Computed values

## Ir_i in amorphous MgAl$_2$O$_4$, in charge state -1, E$_F$ = (E$_{VBM}$ + E$_{CBM}$)/2, averaged over the most favourable site per cell
r²SCAN results
remark: not checked against measurements; a learned potential made the glass
solution energy (against bulk Ir): 5.00 eV
solution energy (against a free Ir atom): -2.10 eV

## tetragonal rutile SnO$_2$, niobium dopant on a tin site (Nb$_{Sn}$), net charge +1 e
HSE06 (partly with r2SCAN force constants) + T-matrix results
remark: not checked against measurements; the defect's scattering is probably a little low; a charged defect's resonance can depend on the cell's size; the change in the bonds probably reaches beyond the atoms calculated
lowest resonant phonon-scattering frequency (sharp or broad, from the scattering phase shifts): 2.7 THz

## monolayer Al$_2$Se$_2$Te in the α-In$_2$Se$_3$ structure with atomic sequence Se–Al–Se–Al–Te from bottom to top, reversed form (fourfold metal above) on the polar form's lattice, polar form being the one with its fourfold metal below
GGA-PBEsol results
remark: not checked against measurements
electrostatic potential step (vacuum above minus below): 1.813 V

## tetragonal ordered Mg$_{0.5}$Zn$_{0.5}$Se (P-4m2, No. 115), arsenic dopant on a selenium site (As$_{Se}$), ordered alloy
DD-RSH-CAM results
remark: this method missed its lab check on levels
emission width at 300 K (electron capture at charge 0): 0.43 eV

## the aqueous cleavage of the Si-Sb bond of SiF3-SbH2 (a cluster model of antimony-doped silicon) by water, 3 further explicit waters, in pure water, associative path
LC-ωPBE-D3(BJ)/SMD//B3LYP-D4 results
remark: this method missed its lab check
Gibbs energy of the product complex relative to the separated reactants (25 °C): -56.4 kJ/mol

## wurtzite AlN, carbon dopant on a nitrogen site paired with a carbon dopant on a nitrogen site (C$_{N}$–C$_{N}$), charge +1, spin 1/2, about Cs symmetry, nucleus: N with 4 Al at 1.88 to 1.90 Å, 3.23 Å from the atom with the most spin, mean of 2 alike
HSE06 results
remark: this charge is never the stable one
principal ¹⁴N hyperfine value (smallest in size): 2.77 MHz
principal ¹⁴N hyperfine value (middle in size): 2.79 MHz
principal ¹⁴N hyperfine value (largest in size): 6.21 MHz
core-polarization part of the isotropic ¹⁴N hyperfine coupling: -1.02 MHz

## α-cristobalite SiO2(101) with 4.9 single silanols per nm², band of the Si-O stretch of OH bonded to Hf and Si (one mode per cell) at the reacting site after the step O-HfCl3* + HCOOH → O-HfCl2(O2CH)* + HCl (earlier: HfCl4 binds at O-H and loses Cl as HCl), 1.6 nm² cell
r2SCAN+rVV10 results
remark: not checked against measurements; the product may have lower forms
infrared intensity (per cell, field normal to the surface): 41 km/mol

## CH$_3$N(CH$_3$)CH$_2$C(CH$_3$)O(ads) → CH$_3$N(CH$_3$)CHC(CH$_3$)O(ads) + H(ads) on Al/Cu-terminated η2-CuAl(001) in the b < c < a axis setting
RPBE//rev-vdW-DF2 results
remark: a much lower path may exist
activation barrier from the adsorbed reactant: 1.21 eV
energy of the transition state relative to the gas-phase reactant: -0.11 eV

## amorphous Ga-Zn oxide (Ga:Zn = 1:1), O atom (bonded to 3 Zn; to 1 Ga and 2 Zn without the defect; 3.58 Å from the defect) at an O vacancy (charge +2; the missing O was bonded to 2 Ga and 1 Zn; nearest metals Zn at 1.6 Å, Ga at 2.2 Å, Ga at 2.6 Å, Zn at 3.2 Å and Ga at 3.3 Å)
r²SCAN results
remark: not checked against measurements; a learned potential made the glass; includes a lasting rearrangement of the glass; without the cell's charged background, about 0.2 eV higher per unit of positive charge; with the core hole its sign may differ
initial-state O 1s binding-energy shift (relative to its element's mean in the defect-free film): -0.45 eV
initial-state O 1s binding-energy shift (relative to the same atom without the defect): -0.72 eV

## the reaction Al(CH3CH(CH2)CH3)2(EtCp)* → Al(CH3CH(CH2)CH3)(EtCp)* + CH3CH(CH2)CH3* on Al-terminated RuAl(100)
rev-vdW-DF2 results
remark: this method missed its lab check; an adsorbate's ring lies on the surface, and has nearly left its metal
activation barrier from the adsorbed reactant: 0.44 eV

## Si dangling bond (backed by two C and one N) with added SH near the interface of nitrided SiO2 on 4H-SiC(11-20), depth 0.7 Å in 4H-SiC, interface 2
r²SCAN results
remark: one site in one model; the site was built around H, so may be tight; a lower structure may be missing; not checked against measurements
binding energy (positive if bound) relative to a free SH radical (charge 0 before and after): 2.79 eV
binding energy (positive if bound) relative to a free SH radical (Fermi level at the VBM of 4H-SiC): 1.86 eV
binding energy (positive if bound) relative to a free SH radical (Fermi level at mid-gap of 4H-SiC): 2.79 eV
binding energy (positive if bound) relative to a free SH radical (Fermi level at the CBM of 4H-SiC): 2.56 eV

## O vacancy in amorphous In2O3 (in cells of 150 atoms), average over sites
r²SCAN results
remark: a learned potential made the glass; not checked against measurements; the RPA puts such levels lower in energy; leaves out sites that trap nothing, so probably too deep for the whole film; some of its traps are shallow in r2SCAN, and may ionise in a larger cell
transition level below conduction band (+2/0): -1.14 eV
transition level below conduction band (+2/0, after any downhill hop at each charge): -1.25 eV

## gaseous Co(EtCp)(OH), name: (ethylcyclopentadienyl)(hydroxo)cobalt
ωB97X-D3(BJ) results
shortest Co-C distance (center to ligand): 2.163 Å
longest Co-C distance (center to ligand): 2.288 Å
Co-O distance: 1.789 Å
EtCp-Co-O angle: 160 degrees

## amorphous In-Zn-O with In:Zn = 5:1, O atom (bonded to 2 In and 2 Zn at 2.01 to 2.09 Å), quenched structure 3, no defects
r²SCAN results
remark: such values missed their lab check; a learned potential made the glass
quadrupole coupling C_Q of ¹⁷O: 3.15 MHz
field-gradient asymmetry η: 0.20

## rhombohedral AlLaO$_3$ (R-3c, No. 167), hydrogen interstitial defect paired with a nitrogen dopant on an oxygen site (H$_{i}$–N$_{O}$), charge 0, atom: Al with 5 O at 1.88 to 1.93 Å and 1 N at 1.96 Å, 2.0 Å from the defect
r²SCAN results
Bader charge of Al (ground state): 2.51 e
change in the Bader charge of Al (from the perfect crystal): -0.01 e

## gaseous InH, name: indium monohydride
binary-encounter-Bethe (BEB) theory on G0W0 levels//ωB97X-D3(BJ) results
remark: not checked against measurements
electron-impact ionization rate coefficient (Maxwellian electrons, kT = 2 eV): 6.7e-16 m³/s
electron-impact ionization rate coefficient (Maxwellian electrons, kT = 3 eV): 3.4e-15 m³/s
electron-impact ionization rate coefficient (Maxwellian electrons, kT = 5 eV): 1.5e-14 m³/s
electron-impact ionization rate coefficient (Maxwellian electrons, kT = 10 eV): 5.4e-14 m³/s

## hydroxylated monoclinic HfO2(-111), with 2.3 terminal OH and 2.3 bridging OH per nm², after 4.6 exchanges per nm² of OH for F, one impact of a neutral 25 eV Ar atom, incident along the normal, on a line that passes 1.81 Å from O 0.2 Å below the top and 0.91 Å from O 1.0 Å below the top, slab at 0 K, depths below the host's highest atom, negative above it
r2SCAN molecular dynamics results
remark: one trajectory, not a mean
depth of the projectile (at 1.2 fs): -3.47 Å
depth of the projectile (at 7.1 fs): -2.82 Å
depth of the projectile (at 13 fs): -2.17 Å
depth of the projectile (at 18.9 fs): -1.53 Å
depth of the projectile (at 24.9 fs): -0.90 Å
depth of the projectile (at 32.8 fs): -0.27 Å

## bare wurtzite ZnO(10-10), ordered monolayer of the alcohol C12H26O (R-OH → RO* + H*, R = dodecyl, H* on a surface anion)
optB88-vdW on rev-vdW-DF2 geometries results
remark: this kind of calculation missed its lab check; at one density or more, protons moved, so the layer isn't quite the equation's product
packing density with the lowest energy per molecule (out of 2.98, 3.98 and 4.47): 3.98 molecules/nm²

## periodic (001) heterostructure of alternating SrTiO$_3$ and CaTiO$_3$ perovskite layers, alternating 3 and 1 cation layers, stress-free, SG Pmc2₁ (No. 26), pseudocubic a ≤ b
GGA-PBEsol results
remark: not checked against measurements; the cell is polar, so this may be a frozen ferroelectric's response; omits the quantum motion that keeps real SrTiO3 non-polar
ionic polarization from formal charges: 8.9 μC/cm²

## 4H-SiC, germanium dopant on a silicon site paired with a beryllium dopant on a silicon site (Ge$_{Si}$–Be$_{Si}$), 4H polytype, charge -2, on the Si site with 4 C at 1.89 to 1.90 Å, atom: Ge with 4 C at 1.91 to 1.98 Å, part of the defect
PBEsol ΔSCF on r2SCAN geometries results
remark: such values missed their lab check
core-level Ge 2p binding-energy shift (relative to Ge on Si's site at charge 0): -0.95 eV

## hydroxylated α-Al$_2$O$_3$(0001) surface with 15.3 bridging OH groups per nm², band of the symmetric C-H stretch of CH3 bonded to Si (3 modes per cell) at the reacting site before the step O-SiMe3* + TiCl4 → O-TiCl3* + SiMe3Cl (earlier: SiMe3(NMe2) binds at O-H and loses NMe2 as HNMe2), 1.4 nm² surface cell
GGA-PBEsol results
mean length of the stretching bonds: 1.105 Å

## amorphous In-Ga oxide (In:Ga = 2:1), O atom (bonded to 4 In at 2.09 to 2.32 Å), defect-free, quenched sample 5
HSE06 on r2SCAN geometries results
remark: such values missed their lab check; a learned potential made the glass; the sign means little, as η is near 1
quadrupole coupling C_Q of ¹⁷O: 1.42 MHz

## ordered Hf$_{0.5}$Zr$_{0.5}$O$_2$ (Pc, No. 7), oxygen self-interstitial paired with a tantalum dopant on a hafnium site (O$_{i}$–Ta$_{Hf}$), polar orthorhombic phase, Hf and Zr in alternate (001) planes, charge -2, spin 1/2, about C1 symmetry, nucleus: Hf with 8 O at 2.10 to 2.59 Å, 3.32 Å from the atom with the most spin
PBEsol on HSE06 geometries results
net spin on the atom (in its Voronoi cell): 0.046 electrons

## cation-anion co-doped m-ZrO$_2$ (P21/c), La on 3.12% of cation sites, H on 1.56% of anion sites, unstressed, disorder represented by a single Zr$_{31}$LaO$_{63}$H quasirandom cell
HSE06 results
remark: not checked against measurements
shortest edge of the pseudocubic cell: 5.167 Å
middle edge of the pseudocubic cell: 5.210 Å
longest edge of the pseudocubic cell: 5.334 Å